crystal & symmetry & system & theory & DFT-RPBE adsorption energy E_ad of molecularly adsorbed N2 [eV] \\
\hline
AlLaNi(001) surface & C2/m, #12 & - & RPBE & -0.59 \\
ThOsSi & Pnma & (101) surface & RPBE & -0.52 \\
Ba4Li3P2Si(001) surface & Pm, #6 & - & RPBE & -0.32 \\
calcium magnesium silicide(100) surface & Pnma, #62 & - & RPBE & -0.20 \\
Co2LuNi2Sc(101) surface & Imm2, #44 & - & RPBE & -0.94 \\
DyGe2Ni2(103) surface & I4/mmm, #139 & - & RPBE & -0.20 \\
As2MoRu2Zr(101) surface & P2_1/m, #11 & - & RPBE & -0.67 \\
InNiY(11-21) surface & P-62m, #189 & - & RPBE & -0.43 \\
CoNiSc(101) surface & Imma, #74 & - & RPBE & -0.89 \\
ThOs2B2 & Fddd & (111) surface & RPBE & -0.74 \\
B2PrRu2(111) surface & Fddd, #70 & - & RPBE & -0.87 \\
GeRuSc(11-21) surface & P-62m, #189 & - & RPBE & -0.35 \\